Computed values

compound, system, method, remark, result
aqueous cleavage of the Si-O bond of Si(OH)2-O in the ring Si(OH)2O(SiH2O)4 (a cluster model of SiO2) by water (helped by H3PO4), "3 extra explicit H2O, [etchant] = 1 M, associative alternative to the lowest pathway found", ωB97M-V/SMD//B3LYP-D4, this method missed its lab check, activation free energy at 25 °C (largest rise from the reactants or any earlier minimum) 91.1 kJ mol⁻¹
breaking of the silicon–silicon bond in Si(SiH₃)(OH)₂-SiH₃ (a molecular model of silicon) by the F⁻ anion with the NH₄⁺ cation in water, "extra explicit H2O: 3, etchant: 1 mol/L, preassociated, mechanism: associative, path: alternative to lowest found", PBE0-D3(BJ)/SMD//B3LYP-D4, this method missed its lab check, activation free energy at 25 °C (largest rise from the reactants or any earlier minimum) 51.5 kJ mol⁻¹
the aqueous cleavage of the Si-O bond of Si(OH)3-OSn(OH)3 (a cluster model of a silicate of Sn) by OH⁻, "3 further explicit waters, etchant at 1 mol/L, an alternative to the lowest path found, associative path", LC-ωPBE-D3(BJ)/SMD//B3LYP-D4, "this method missed its lab check; the metal has fewer neighbors than in many solids, so may react far more easily than its film; the metal may hold too few waters; forms with a further bridge, which can be much lower, were left out", activation free energy at 25 °C (largest rise from the reactants or any earlier minimum) 100.2 kJ mol⁻¹
cleavage of the Ge–Si bond by HCl in water for the Ge(SiH₃)(OH)₂-SiH₃ cluster model of SiGe, "adduct-free direct pathway, 1 M etchant as a preformed complex, 3 added explicit waters", r²SCAN-D4/SMD//B3LYP-D4, this method missed its lab check; ωB97M-V's barriers for Ge and SiGe are far above those from measured etch rates, "Gibbs free energy barrier at 25 °C (largest rise from the reactants or any preceding minimum, including off-path minima) 143.2 kJ mol⁻¹; log10 of the reaction rate per bond in 1/s from the Eyring equation at 25 °C with the preassociated etchant complex at 1 M -12.3"
the aqueous cleavage of the Si-C bond of SiF3-CH3 (a cluster model of a low-k organosilicate) by acid hydrolysis with H3O⁺, "no further explicit waters, etchant at 1 mol/L, direct path with no adduct", ωB97M-V/SMD//B3LYP-D4, "this method missed its lab check; with so few waters the separated reactants lie too high, so the etchant seems too reactive", "activation free energy at 25 °C (largest rise from the reactants or any earlier minimum) 188.6 kJ mol⁻¹; common logarithm of the transition-state theory (TST) rate per bond per second in 1 molar etchant at 25 °C -20.2; log10 of the bimolecular Eyring rate constant per bond (L mol⁻¹ s⁻¹, 25 °C, dilute limit) -20.2"
the aqueous cleavage of the Si-O bond of Si(OH)3-OH by water, "3 further explicit waters, in pure water, an alternative to the lowest path found, associative path", r²SCAN-D4/SMD//B3LYP-D4, this method missed its lab check, activation free energy at 25 °C (largest rise from the reactants or any earlier minimum) 80.0 kJ mol⁻¹
water-induced Si–Ge bond scission in aqueous SiH(GeH₃)F-GeH₃ (a molecular model of SiGe), "in neat water with 3 additional explicit waters, associative route", PBE0-D3(BJ)/SMD//B3LYP-D4, this method missed its lab check; ωB97M-V's barriers for Ge and SiGe are far above those from measured etch rates, activation free energy at 25 °C (largest rise from the reactants or any earlier minimum) 72.9 kJ mol⁻¹; log10(k_Eyring/s⁻¹) per bond at 25 °C in pure water 0.0
aqueous-phase reaction of H₂O₂ with the hafnium silicate model cluster HfF₃–OSi(OH)₃ that breaks the Hf–O bond but preserves the O–O bond, "3 additional explicit water molecules, 1 M etchant, pathway in which the metal first binds the incoming group", LC-ωPBE-D3(BJ)/SMD//B3LYP-D4, "this method missed its lab check; the metal has fewer neighbors than in many solids, so may react far more easily than its film; the metal may hold too few waters; ωB97M-V's barriers on metals are below measured ones; forms with a further bridge, which can be much lower, were left out", activation free energy at 25 °C (largest rise from the reactants or any earlier minimum) 65.9 kJ mol⁻¹; common logarithm of the transition-state theory (TST) rate per bond per second in 1 molar etchant at 25 °C 1.2